Simulation summary

At the r²SCAN level, a Zn atom (bonded to 4 O at 1.90 to 2.04 Å) (the lower in coupling of 2 such) in amorphous oxide of In and Zn in the atomic ratio 1:3 (defect-free, melt-quenched sample 2) (remark: such values missed their lab check; a learned potential made the glass) shows a ⁶⁷Zn quadrupolar coupling constant C_Q of 18.1 MHz and an EFG tensor asymmetry of 0.67.
According to PBEsol on HSE06 geometries, the complex formed by Si-site As and O-site F in low quartz (SiO2) (charge -1, spin 1/2, about C1 symmetry, nucleus: O with 1 Si at 1.58 Å and 1 As at 2.04 Å, 2.04 Å from the atom with the most spin) (remark: this charge is never the stable one; the sign means little, as η is near 1) has a ¹⁷O C_Q of 2.68 MHz.
At the rev-vdW-DF2 level, H-precovered Mo(321) (10.8 H per nm²) with adsorbed MoF6 (periodic surface cell of 1.11 square nanometres) (remark: an adsorbed state may be short-lived; a ligand has nearly left the adsorbed molecule) shows an adsorbate net charge from Bader charge analysis of -1.72 e, an adsorption-induced work function change of 0.59 eV and a highest unscaled harmonic adsorbate frequency ω_max of 661 cm-1.
According to ωB97M-V/SMD//B3LYP-D4 with 12 explicit outer waters, aqueous [TiO(H2O)5]²⁺ (octahedral, singlet) has an avg. total IAO charge on outer H₂O of 0.76 e.
According to ωB97M-V//ωB97X-D3(BJ), the gas-phase dissociation PdO(OH)⁺ → Pd(OH) + O⁺ (remark: not checked against measurements; spin-contaminated) has a D(0 K) of 6.32 eV.
At the PBE0-D3(BJ) on r2SCAN+rVV10 geometries level, the reaction Si-O + HF → Si-F + H-O of one molecule with one Si-O bond in Al2SiO5 (amorphous) (typical-bond average, N = 3) (remark: the same calculation in r2SCAN+rVV10 missed its lab check on reaction energies; a learned potential made the glass; the search is unsure in glasses with a metal; at some sites it includes a lasting rearrangement of the glass) shows an E(product) − E(empty glass) − E(free molecule) of 0.07 eV.
At the HISS level, a-HfO2/a-InGaZnO4 interface with a nearby oxygen vacancy (z = 2.0 Å into a-InGaZnO4 (z = 0 at interface 2), bonding neighbors: 2 Ga, 1 In, 1 Zn, E_F = 0 at the a-InGaZnO4 VBM, O2 molecules as chemical potential reference) (remark: one site in one model; not checked against measurements) shows a ΔE_f, charge state 0 of 4.53 eV.
According to HSE06-D3//r2SCAN+rVV10, H2O2 on the fluorinated (001) surface of monoclinic HfO2 carrying 7.6 bridging F atoms per nm² (molecular adsorbate, areal density 0.95 nm⁻²) (remark: not checked against measurements; one of several forms of this termination; the surface is metastable, as it has a lower form) has an electronic adsorption energy ΔE_ads, exothermic negative of -1.29 eV.
According to r2SCAN+rVV10, a free-standing ZrO2 slab (parent phase: polar orthorhombic Pca21, orientation: (101), cation layers: 8) (polar direction [001], N substituting for lattice O (positive face) and adsorbed H⁺ (negative face), each at 1 per 37 Å² cell) (remark: not checked against measurements) has a surface stress σ_s parallel to the 5.06 Å side of the cell (+ tensile, − compressive) of -2.43 N/m, a diagonal component of the surface stress tensor perpendicular to the 5.06 Å lattice vector (tension taken as positive) of 2.50 N/m and a magnitude of the surface shear stress along the 5.06 Å cell edge of 0.12 N/m.
According to rev-vdW-DF2//r2SCAN+rVV10, the removal of one surface atom as H2O(g) on (10-10) surface of wurtzite ZnO with 6.0 HBr per nm² adsorbed on the bare surface (in-plane supercell area: 1.34 nm2) (remark: not checked against measurements; a rebuilt layer, which a real surface needn't reach; an upper bound) has a removal energy at the easiest site found, with any ligands taken from the surface of 1.15 eV.
According to HSE06 (relaxed in HSE06), interstitial H in amorphous In-Ga-Zn oxide (In:Ga:Zn = 1:3:2) (168-atom sample no. 8) (remark: a learned potential made the glass; the activation energy is too high, to judge by measurements) has a long-range migration barrier from the lowest-energy site, charge state +1 of 1.24 eV.
At the LAK on r2SCAN geometries level, a Ga atom (neighbours O at 1.86, 1.87, 1.88 and 1.89 Å; nearest metal Ga at 3.00 Å; 2.06 Å from the defect) at an O vacancy (charge +1; the missing O was bonded to 3 Ga; nearest metals Ga at 1.7 Å, Ga at 1.9 Å, Ga at 2.1 Å, Ga at 2.8 Å and Zn at 3.1 Å) in amorphous oxide of Ga and Zn in the atomic ratio 5:1 (remark: a learned potential made the glass; this form is never the stable one in HSE06) shows an integrated s spin density within the atom's PAW sphere of 0.001 electrons, a n_p↑ − n_p↓ within the atomic PAW sphere of 0.000 electrons and a net spin of d character in the atom's projector augmented-wave sphere of 0.003 electrons.
According to B2GP-PLYP-D3(BJ)//ωB97X-D3(BJ), the gas-phase ion-pair formation e⁻ + ZnCl(OPh) → Zn(OPh)⁺ + Cl⁻ + e⁻ (remark: not checked against measurements; a ground state's spin is unsure) has a thermochemical onset at 0 K of 8.48 eV.
According to r²SCAN, an O atom (bonded to 3 In and 1 Zn at 1.92 to 2.48 Å) in amorphous InGaZnO_x (In/Ga/Zn molar ratio 5/1/3) (defect-free, melt-quenched sample 2) (remark: such values missed their lab check; a learned potential made the glass) has an oxygen-17 quadrupolar coupling C_Q of 2.79 MHz and an EFG tensor asymmetry of 0.55.
According to r²SCAN, an In atom (bonded to 5 O; 3.46 Å from the defect) at interstitial H (charge -1; as H on metal; nearest metals In at 1.8 Å, Zn at 2.2 Å, Zn at 2.5 Å, Zn at 3.2 Å and In at 3.3 Å) in amorphous InGaZnO_x (In/Ga/Zn molar ratio 5/1/6) (remark: not checked against measurements; a learned potential made the glass; usually not the lowest form at this charge; without the cell's charged background, about 0.2 eV higher per unit of positive charge; with the core hole its sign may differ) has an initial-state ΔBE(In 1s) vs. the In mean in the defect-free film of -0.29 eV and an initial-state indium 1s core-electron binding energy minus that of the same atom without the defect of -0.11 eV.
At the RPBE//rev-vdW-DF2 level, the reaction CH2CNHCH* → CH2CNHC* + H* on Ru(0001) shows an E_TS − E_IS, with the adsorbed reactant as initial state of 0.53 eV.
According to harmonic transition-state theory on rev-vdW-DF2, decomposition of surface-bound CNH2 to CNH* and H* on Ru/Si-terminated CsCl-type RuSi (110) (remark: this method missed its lab check on barriers) has a log10 of the forward rate constant in s⁻¹ at 200 °C of 1.2, a log10 of the forward rate constant in s⁻¹ at 300 °C of 3.3, a log10 of the forward rate constant in s⁻¹ at 400 °C of 4.8 and a log10 of the reverse reaction rate per site in s⁻¹ at unit coverages and 300 °C of 1.5.
At the harmonic transition-state theory on r2SCAN+rVV10//rev-vdW-DF2 level, the reaction AlH3(N(CH3)3)* → AlH2(N(CH3)3)* + H* on Ir(111) precovered with 11.6 F per nm² (periodic surface cell of 1.03 square nanometres) (remark: the same calculation in rev-vdW-DF2 missed its lab check on clean surfaces' barriers; the saddle has no imaginary mode on a rigid slab; may be too fast, as any rise to the separated fragments isn't counted) shows a log10 of the reactive sticking probability at 300 °C, assuming no blocking by the layer of 0.0.
At the r2SCAN with semicore states level, an O atom (bonded to 1 In, 1 Ga and 1 Zn at 1.85 to 2.12 Å) in amorphous InGaZnO4 of low density (4.75 g/cm³) (defect-free, quenched sample 1) (remark: such values missed their lab check; a learned potential made the glass) shows an oxygen-17 quadrupolar coupling C_Q of 3.67 MHz.
At the LAK on r2SCAN geometries level, an O atom (bonded to 2 In and 2 Zn at 1.97 to 2.29 Å) in amorphous InGaZnO_x (In/Ga/Zn molar ratio 2/1/2) (defect-free, melt-quenched sample 4) (remark: such values missed their lab check; a learned potential made the glass) shows an oxygen-17 quadrupolar coupling C_Q of 2.21 MHz.
According to a collision-limit estimate on ωB97M-V//PBE0-D3(BJ), the gas-phase reaction CdEt → Cd + Et (remark: not checked against measurements; at the collision or kT/h limit) has a log10 of the upper limit to the high-pressure-limit rate constant (s⁻¹) at 300 °C of 13.1.
According to r2SCAN on HSE06 geometries, the complex formed by a Zn substitutional and a Zn substitutional in c-Si (charge 0, spin 1, about D3d symmetry, nucleus: Si with 4 Si at 2.34 to 2.36 Å, 2.34 Å from the atom with the most spin, mean of 12 alike) (remark: the ground state is unsure; probably depends on the cell's size; the isotropic part lacks core polarization) has an A_iso(²⁹Si) of 0.01 MHz and an anisotropic part b of the silicon-29 hyperfine interaction (where A∥ = a + 2b) of -0.99 MHz.
According to B2GP-PLYP-D3(BJ)//ωB97X-D3(BJ), the gas-phase dissociative ionization e⁻ + Si(OH)(OtBu) → Si(OH)⁺ + OtBu + 2 e⁻ (remark: not checked against measurements) has a thermochemical onset at 0 K of 11.48 eV.
At the LC-ωPBE-D3(BJ)/SMD//B3LYP-D4 level, the aqueous cleavage of the Si-H bond of Si(SiH3)F2-H (a cluster model of silicon) by HF (3 further explicit waters, etchant at 1 mol/L, associative path) (remark: this method missed its lab check) shows a largest free energy barrier at 25 °C measured from the reactants or any preceding minimum of 56.3 kJ/mol and a log10 of the Eyring rate constant per bond (s⁻¹) at 25 °C and 1 M etchant of 2.9.